HSE06 hybrid DFT predicts that cubic Ba2ScVO6 [Fm-3m] (remark: doubtful) has a hole effective mass m_h* harmonically averaged over directions of 1.456 m_e.